Computed values

r2SCAN+rVV10 run on Rb2CmCl5 (space group Pnma) finished: Rb 4p electron count per atom (filled states) = 6.0, occupied Rb 4p band center relative to the valence band maximum = -8.35 eV, per-atom curium 6d orbital population (occupied states) = 1.7, per-atom curium 5f orbital population (occupied states) = 7.1, ε_5f − E_VBM (Cm, occupied states) = -1.16 eV, Cl 3p electron count per atom (filled states) = 5.5
DFT (r2SCAN) run on Ag1 Co1 La2 (space group Amm2) finished: La 5d electron count per atom (filled states) = 2.4, normalized first moment of the occupied La 5d projected density of states about EF = -1.53 eV, La 4f electron count per atom (filled states) = 0.2, normalized first moment of the occupied La 4f projected density of states about EF = -1.24 eV, Co 3d electron count per atom (filled states) = 7.8, normalized first moment of the occupied Co 3d projected density of states about EF = -1.79 eV
DFT (r2SCAN) run on Co2 Si2 Sm1 (space group I4/mmm) finished: Sm 5d electron count per atom (filled states) = 2.4, normalized first moment of the occupied Sm 5d projected density of states about EF = -3.01 eV, Co 3d electron count per atom (filled states) = 8.0, normalized first moment of the occupied Co 3d projected density of states about EF = -2.15 eV, Si 3p electron count per atom (filled states) = 2.9, normalized first moment of the occupied Si 3p projected density of states about EF = -3.62 eV
DFT (r2SCAN) run on Ga5 Mn1 Sc6 (space group Immm) finished: Sc 3d electron count per atom (filled states) = 1.9, normalized first moment of the occupied Sc 3d projected density of states about EF = -1.81 eV, Mn 3d electron count per atom (filled states) = 5.6, normalized first moment of the occupied Mn 3d projected density of states about EF = -2.83 eV, Ga 4s electron count per atom (filled states) = 1.2, normalized first moment of the occupied Ga 4s projected density of states about EF = -6.65 eV
r2SCAN+U run on ushkovite (MgFe2(PO4)2(OH)2·8H2O) finished: O 2p electron count per atom (filled states) = 5.1, occupied O 2p band center relative to the valence band maximum = -3.32 eV
r2SCAN+U run on BaSrCoF6 (space group P-31c) finished: Ba 5p electron count per atom (filled states) = 5.9, occupied Ba 5p band center relative to the valence band maximum = -10.80 eV, Co 3d electron count per atom (filled states) = 7.1, occupied Co 3d band center relative to the valence band maximum = -2.07 eV, F 2p electron count per atom (filled states) = 5.8, occupied F 2p band center relative to the valence band maximum = -3.41 eV
r2SCAN+rVV10 run on Ce3 Hf1 Rb4 Se8 (space group R-3m) finished: Se 4p electron count per atom (filled states) = 4.8, normalized first moment of the occupied Se 4p projected density of states about EF = -3.78 eV
r2SCAN+rVV10 run on Ga1 Sb1 Te3 (space group P21/m) finished: Te 5s electron count per atom (filled states) = 1.8, occupied Te 5s band center relative to the valence band maximum = -11.11 eV, Te 5p electron count per atom (filled states) = 4.2, occupied Te 5p band center relative to the valence band maximum = -2.63 eV
r2SCAN+rVV10 run on BaPtBi (space group C2/m) finished: Ba 5p electron count per atom (filled states) = 6.0, normalized first moment of the occupied Ba 5p projected density of states about EF = -13.96 eV, Pt 5d electron count per atom (filled states) = 9.2, normalized first moment of the occupied Pt 5d projected density of states about EF = -3.04 eV, Bi 6s electron count per atom (filled states) = 1.8, normalized first moment of the occupied Bi 6s projected density of states about EF = -11.03 eV
DFT (r2SCAN) run on La2AgSi2 (space group P4/mbm) finished: Si 3p electron count per atom (filled states) = 3.0, normalized first moment of the occupied Si 3p projected density of states about EF = -2.18 eV
DFT (r2SCAN) run on PrPd3S4 (space group Pm-3n) finished: Pr 5d electron count per atom (filled states) = 1.9, Pd 4d electron count per atom (filled states) = 9.0, normalized first moment of the occupied Pd 4d projected density of states about EF = -3.15 eV, S 3p electron count per atom (filled states) = 4.5, normalized first moment of the occupied S 3p projected density of states about EF = -4.23 eV
r2SCAN+rVV10 run on KNaBa2I6 (space group R3) finished: K 3p electron count per atom (filled states) = 6.0, occupied K 3p band center relative to the valence band maximum = -12.28 eV, Ba 5p electron count per atom (filled states) = 6.0, occupied Ba 5p band center relative to the valence band maximum = -11.98 eV, I 5p electron count per atom (filled states) = 5.8, occupied I 5p band center relative to the valence band maximum = -0.75 eV
DFT (r2SCAN) run on Al1 Rh1 Ru1 Sc1 (space group F-43m) finished: Sc 3d electron count per atom (filled states) = 1.8, normalized first moment of the occupied Sc 3d projected density of states about EF = -2.38 eV, Ru 4d electron count per atom (filled states) = 7.6, normalized first moment of the occupied Ru 4d projected density of states about EF = -1.75 eV, Rh 4d electron count per atom (filled states) = 8.4, normalized first moment of the occupied Rh 4d projected density of states about EF = -2.50 eV
DFT (r2SCAN) run on Al2 Cu8 Ga1 (space group C2/m) finished: Cu 3d electron count per atom (filled states) = 9.7, normalized first moment of the occupied Cu 3d projected density of states about EF = -3.54 eV, Ga 4s electron count per atom (filled states) = 1.3, normalized first moment of the occupied Ga 4s projected density of states about EF = -7.23 eV, Ga 4p electron count per atom (filled states) = 2.8, normalized first moment of the occupied Ga 4p projected density of states about EF = -4.06 eV
r2SCAN+rVV10 run on Cs1 H1 I6 (space group P-1) finished: Cs 5p electron count per atom (filled states) = 6.0, occupied Cs 5p band center relative to the valence band maximum = -7.60 eV, H 1s electron count per atom (filled states) = 0.7, occupied H 1s band center relative to the valence band maximum = -4.95 eV, I 5p electron count per atom (filled states) = 5.1, occupied I 5p band center relative to the valence band maximum = -1.69 eV
r2SCAN+U run on Ag2 F6 V1 (space group P21/c) finished: Ag 4d electron count per atom (filled states) = 9.9, occupied Ag 4d band center relative to the valence band maximum = -0.97 eV, V 3d electron count per atom (filled states) = 2.7, occupied V 3d band center relative to the valence band maximum = -4.09 eV, F 2p electron count per atom (filled states) = 5.6, occupied F 2p band center relative to the valence band maximum = -4.32 eV
r2SCAN+rVV10 run on Ag1 As2 F12 (space group P-1) finished: F 2p electron count per atom (filled states) = 5.5, occupied F 2p band center relative to the valence band maximum = -2.60 eV
r2SCAN+rVV10 run on Cs4 H2 S2 Se1 (space group I4/mmm) finished: Cs 5p electron count per atom (filled states) = 6.0, occupied Cs 5p band center relative to the valence band maximum = -8.44 eV, H 1s electron count per atom (filled states) = 0.5, occupied H 1s band center relative to the valence band maximum = -4.73 eV, Se 4p electron count per atom (filled states) = 5.4, occupied Se 4p band center relative to the valence band maximum = -0.19 eV
r2SCAN+rVV10 run on Ag1 Sr1 Te3 V1 (space group P21/m) finished: Ag 4d electron count per atom (filled states) = 9.9, normalized first moment of the occupied Ag 4d projected density of states about EF = -4.69 eV, V 3d electron count per atom (filled states) = 3.8, normalized first moment of the occupied V 3d projected density of states about EF = -1.23 eV, Te 5s electron count per atom (filled states) = 1.8, normalized first moment of the occupied Te 5s projected density of states about EF = -11.09 eV
DFT (r2SCAN) run on Sc5Co2Zn (space group I4/mcm) finished: Sc 3d electron count per atom (filled states) = 1.9, normalized first moment of the occupied Sc 3d projected density of states about EF = -1.55 eV, Co 3d electron count per atom (filled states) = 8.0, normalized first moment of the occupied Co 3d projected density of states about EF = -1.74 eV, Zn 3d electron count per atom (filled states) = 9.9, normalized first moment of the occupied Zn 3d projected density of states about EF = -7.22 eV
r2SCAN+rVV10 run on Cr1 Sb1 Se4 (space group C2/m) finished: Cr 3d electron count per atom (filled states) = 4.7, normalized first moment of the occupied Cr 3d projected density of states about EF = -1.89 eV, Sb 5s electron count per atom (filled states) = 1.6, normalized first moment of the occupied Sb 5s projected density of states about EF = -9.83 eV, Sb 5p electron count per atom (filled states) = 2.6, Se 4p electron count per atom (filled states) = 4.4
DFT (r2SCAN) run on MoCoZn2 (space group P4mm) finished: Mo 4d electron count per atom (filled states) = 5.6, normalized first moment of the occupied Mo 4d projected density of states about EF = -2.66 eV, Co 3d electron count per atom (filled states) = 7.8, normalized first moment of the occupied Co 3d projected density of states about EF = -2.62 eV, Zn 3d electron count per atom (filled states) = 10, normalized first moment of the occupied Zn 3d projected density of states about EF = -7.71 eV
DFT (r2SCAN) run on Ti2Nb5 (space group I4/mmm) finished: Ti 3d electron count per atom (filled states) = 2.8, normalized first moment of the occupied Ti 3d projected density of states about EF = -1.11 eV, Nb 4d electron count per atom (filled states) = 4.3, normalized first moment of the occupied Nb 4d projected density of states about EF = -1.67 eV
DFT (r2SCAN) run on Ge3 Pt4 Sb1 Y2 (space group P-4m2) finished: Ge 4p electron count per atom (filled states) = 2.9, normalized first moment of the occupied Ge 4p projected density of states about EF = -4.16 eV, Sb 5s electron count per atom (filled states) = 1.6, normalized first moment of the occupied Sb 5s projected density of states about EF = -10.26 eV, Sb 5p electron count per atom (filled states) = 3.3, normalized first moment of the occupied Sb 5p projected density of states about EF = -4.64 eV